First-principles data

Task: estimate the AM05 result for ZnTl$_{2}$ICl$_{3}$ [P2$_{1}$].
Answer: K$_{0}$ 14 GPa

Task: estimate the PET-OMat-S (machine-learned potential) result for Ta2VMn3Sn2 [Amm2].
Answer: K$_{0}$ 107 GPa

Q: What does MACE-MPA-0 (machine-learned potential) give for GaAlAg$_{2}$Te$_{4}$ [I-4]?
A: The K$_{0}$ is 38 GPa.

Task: estimate the EAM (force field) result for CoNi4Al5 [P4/m].
Answer: K$_{0}$ 166 GPa

Q: What does MACE-MPA-0+D3(BJ) (machine-learned potential) give for ordered GaTe$_{0.5}$Se$_{0.5}$ [P3m1]?
A: The K$_{0}$ is 30 GPa.

Q: What does GGA-PBE give for SiGe2N4 [P21/m]?
A: The K$_{0}$ is 193 GPa.

When Sn (Fd-3m) is measured, the bulk modulus is 42.6 GPa (α (diamond cubic)).
Q: What does PET-OMat-S (machine-learned potential) give for α-tin [Fd-3m]?
A: The K$_{0}$ is 34 GPa.

In the lab, InSe (Fm-3m) shows a bulk modulus of 51.2 GPa (rock-salt, high-pressure phase, equation of state extrapolated to zero pressure, powder XRD).
Task: estimate the r²SCAN result for NaCl-type indium monoselenide.
Answer: K$_{0}$ 58 GPa

Q: What does PET-OMAD-S (machine-learned potential) give for MoZrN$_{2}$ [P-6m2]?
A: The K$_{0}$ is 277 GPa.

Q: What does PET-OMAD-S (machine-learned potential) give for Sn$_{2}$Al$_{2}$WTi [Cc]?
A: The K$_{0}$ is 90 GPa.

Q: What does PET-OMat-S+D3(BJ) (machine-learned potential) give for TiSnSi8C10 [R3m]?
A: The K$_{0}$ is 196 GPa.

Task: estimate the PET-OMat-S (machine-learned potential) result for NiPd [Pmmn].
Answer: K$_{0}$ 178 GPa

Q: What does SevenNet-0 (machine-learned potential) give for MgCdCaO3 [C2/m]?
A: The K$_{0}$ is 99 GPa.

Task: estimate the MACE-MPA-0 (machine-learned potential) result for NiCoGeSi [Pmc2$_{1}$].
Answer: K$_{0}$ 159 GPa

Task: estimate the MACE-MPA-0 (machine-learned potential) result for ZrGe$_{2}$Si$_{3}$N$_{8}$ [Pm].
Answer: K$_{0}$ 167 GPa

Q: What does SevenNet-0 (machine-learned potential) give for Si$_{2}$P$_{2}$S [Cmc2$_{1}$]?
A: The K$_{0}$ is 35 GPa.

Q: What does PET-OMat-S (machine-learned potential) give for MoTaN$_{2}$ [P-3m1]?
A: The K$_{0}$ is 341 GPa.

Task: estimate the MACE-MPA-0 (machine-learned potential) result for Zn$_{6}$CdMgO$_{8}$ [Imm2].
Answer: K$_{0}$ 105 GPa

Q: What does SevenNet-l3i5+D3(BJ) (machine-learned potential) give for ZnHfO3 [C2/m]?
A: The K$_{0}$ is 128 GPa.

Task: estimate the MACE-MPA-0 (machine-learned potential) result for Sn$_{2}$Si$_{6}$Ge$_{5}$C$_{3}$ [C2] (remark: doubtful: it relaxed to a cell whose proportions differ from the given one's by over 8%).
Answer: K$_{0}$ 79 GPa

Task: estimate the PET-OMat-S (machine-learned potential) result for K4IBr2Cl [I4/mmm].
Answer: K$_{0}$ 15 GPa

Q: What does PET-OMat-S (machine-learned potential) give for Ni$_{3}$Fe$_{2}$Mn [Pmmm]?
A: The K$_{0}$ is 96 GPa.

Task: estimate the PET-OMAD-S (machine-learned potential) result for Al2InGaSb4 [#111].
Answer: K$_{0}$ 49 GPa

Task: estimate the PET-OMat-S (machine-learned potential) result for WNb$_{4}$Ta$_{3}$ [Pmmm].
Answer: K$_{0}$ 186 GPa